First-principles data

At the r²SCAN level, SrZnSbF in #129 shows a splitting of the top two valence bands of 0.00 eV. At the r²SCAN level, Ta2NbAlB8 in P6/mmm shows a formation energy of -0.54 eV/atom. At the r²SCAN level, PaPuGa₆ in #187 shows a dNN(Ga–Ga) of 2.73 Å, a shortest Pu–Ga bond length of 3.01 Å and a shortest Pa–Ga bond length of 3.05 Å. According to r²SCAN, Ca₂PuZrN₄ in #10 has a per-atom electron population of the occupied N(2p) states of 4.3 and an occupied N 2p band center relative to the valence band maximum of -2.58 eV. At the r²SCAN level, Fe₂Pd₃Pt₃ in #47 shows a V/N of 14.5 Å^3/atom. At the r²SCAN level, Mg₆Pd₁₀Ag in #162 shows an ε″ (interband, 0.5 eV) of 56, an ε″ (interband, 0.75 eV) of 47, an ε″ (interband, 1 eV) of 31, an ε″ (interband, 1.25 eV) of 26, an ε″ (interband, 1.5 eV) of 19 and an ε″ (interband, 2 eV) of 14. According to r²SCAN, MoMn₃N in #221 has a plasma energy of 2.88 eV, a root mean square (RMS) electron velocity on the Fermi surface of 2.82 ×10⁵ m/s and a ρ0λ product of 17.8 ×10⁻¹⁶ Ω m². At the r²SCAN+U level, Ni₃VSb₂(PO₄)₆ in #146 shows a conduction-band density-of-states effective mass of 2.8 m0, an effective density of states at the conduction band edge at 300 K of 1.2e+20 cm^-3, an energy difference from the first conduction band to the next with the same spin of 0.67 eV, a hole mass of 32 m0, a valence-band density-of-states effective mass of 13 m0 and a Nv at 300 K of 1.2e+21 cm^-3. At the r²SCAN level, W3Al4Ge2 in C2 shows a wavelength of the reflectance dip of 480 nm and a reflectance at the dip of 41 %. At the r²SCAN level, Fe₂Co₃ in #139 shows a plasma energy of 6.80 eV, a root mean square (RMS) electron velocity on the Fermi surface of 6.83 ×10⁵ m/s, a ρ0λ product of 9.26 ×10⁻¹⁶ Ω m², a smallest intraband plasma frequency of 6.70 eV, a largest intraband plasma frequency of 6.85 eV and a ρ × λ (best axis) of 8.31 ×10⁻¹⁶ Ω m². According to r²SCAN+rVV10, Au₅Bi₂Sb₂ in #12 has an unscreened free-carrier plasma energy ħω_p of 5.00 eV, a minimum unscreened ħω_p over polarizations of 4.28 eV, a ħω of the lowest plasmon of 10.82 eV, a plasmonic figure of merit −ε′/ε″ at 633 nm of 0.73, a total solar absorptance of an opaque surface of 27 % and a visible transmittance T_vis at a film thickness of 10 nm of 20 %. According to r²SCAN+rVV10, Cs₃RbHg₂Cl₈ in #164 has a per-atom electron population of the occupied Cs(5p) states of 6.0, an occupied Cs 5p band center relative to the valence band maximum of -6.44 eV, a per-atom electron population of the occupied Rb(4p) states of 6.0, an occupied Rb 4p band center relative to the valence band maximum of -8.55 eV, a per-atom electron population of the occupied Hg(5d) states of 10 and an occupied Hg 5d band center relative to the valence band maximum of -4.94 eV. According to r²SCAN+rVV10, Ca₂Sc₂Bi₂P in #139 has a calculated energy gap including spin-orbit interaction of 0.00 eV. According to r²SCAN, HoCu4Ag in F-43m has a modulus of elasticity in shear of 43.7 GPa, a Young's modulus (Y) of 117 GPa, a Poisson's ratio (μ) of 0.34, a density of 9.97 g cm⁻³, a bulk modulus of 123 GPa and a universal anisotropy index (5G_V/GR + KV/KR − 6) of 0.00. At the r²SCAN level, ScNiSn in P-62m shows a N(EF) of 0.29 per eV per atom. According to HSE, K₄Mg₂SnGe in #38 has a calculated VBM–CBM gap of 0.32 eV. At the r²SCAN level, EuC2 in I4/mmm shows an avg. Bader charge (Eu) of 1.66 e and an avg. Bader charge (C) of -0.83 e. At the r²SCAN+U level, MgZnV₂O₆ in #8 shows a bulk modulus of 101 GPa. According to r²SCAN, CuZn₃O(PO₄)₂ in #12 has a V/N of 11.1 Å^3/atom. At the r²SCAN+U level, MgCrF₆ in #148 shows a Curie temperature TC of 7.0 K, a T_ord (mean field) of 8.9 K, a Weiss temperature of 8.9 K, a spin wave (SW) bandwidth WSW of 3.1 meV, a spin wave stiffness D of 10 meV Å² and an exchange stiffness constant of 0.08 pJ/m. At the r²SCAN+rVV10 shifted to the HSE06 gap level, LiTlCdSe3 in Cm shows a calculated excess of the optical onset over the energy gap of 0.05 eV, a direct optical absorption onset E_onset at 10 μm⁻¹ of 2.32 eV, an α at 589 nm (direct transitions only) of 7.2 per μm and a η_max of an ideal 0.5 μm thick solar cell (direct transitions only) of 31.0 %. At the r²SCAN level, Ca₄AgGa in #123 shows a formation energy of -0.27 eV/atom. At the r²SCAN+U shifted to the HSE06 gap level, Ni₃Fe₄(PO₄)₆ in #2 shows a n(0) of 1.85, a high-frequency dielectric constant ε∞ of 3.41, a real part of the complex refractive index at 589 nm of 1.90, a long-wavelength refractive-index anisotropy of 0.050, a 589 nm birefringence of 0.059 and an Abbe's number of 20. According to r²SCAN, La3Au3In8 in C2/m has a resistivity–mean free path product along the worst axis of 45.8 ×10⁻¹⁶ Ω m².